DFT results

Formula  Symmetry  Method  Remark  Result
trigonal Na2Nb2Se3Te  P3m1, no. 156  DFT-PBEsol  -  lowest optical phonon frequency at Γ (imaginary shown as negative) 35.44 cm^-1
monoclinic AuS3SrY  C2/m, no. 12  MACE-MPA-0+D3(BJ) (machine-learned potential)  without LO-TO splitting  highest Γ-point phonon frequency 288 cm^-1